First-principles data

| Formula | Space group | Theory | ΔHf [eV per atom] |
|---|---|---|---|
| CsDyVBr6 | P312, #149 | r2SCAN+U+rVV10 | -1.80 |
| WCoNi6 | Fmmm, #69 | r2SCAN | 0.03 |
| Dy2OSeF2 | P63/m, #176 | r2SCAN | -3.77 |
| Sc2HfGa | P4/mmm, #123 | r2SCAN | -0.31 |
| PtIn10S10 | Pbam, #55 | r2SCAN+rVV10 | -0.69 |
| Rb2CeNi3S6 | Fmmm, #69 | r2SCAN | -1.18 |
| NaZn2GaS4 | I-42m, #121 | r2SCAN | -1.01 |
| Na3Ce2ZrSe6 | C2/m, #12 | r2SCAN+rVV10 | -1.78 |
| SrAu4Bi | F-43m | r2SCAN | -0.44 |
| MnPtZn | P-62m, #189 | r2SCAN | -0.55 |
| Fr3Al2As3 | P21/m, #11 | r2SCAN+rVV10 | -0.70 |
| Lu2Hf2O7 (lutetium hafnate) | C2/m, #12 | r2SCAN | -3.72 |
| NaVO(AsO4) | P21/c, #14 | r2SCAN+U | -2.07 |
| FeCo5 | Cmmm, #65 | r2SCAN | -0.07 |
| Sr2Ca2SbAsO | I4mm, #107 | r2SCAN+rVV10 | -1.96 |
| NiPd4Ag | P4/mmm | r2SCAN | -0.03 |
| DyPS4 | I41/acd | r2SCAN | -1.22 |
| MgPdAl2 | Cmcm, #63 | r2SCAN | -0.54 |
| CsIr(PO4)2 | R-3, #148 | r2SCAN | -1.89 |
| LaTa2Ge2 | I4/mmm, #139 | r2SCAN | -0.59 |
| Zr2CoZn16 | R3m, #160 | r2SCAN | -0.17 |
| K4SmNp3O12 | P-1 | r2SCAN+U | -2.94 |
| Mg2TiRh4Sn | P4/mmm, #123 | r2SCAN | -0.75 |
| Cs2LiGaAs2 | Ibam, #72 | r2SCAN+rVV10 | -0.72 |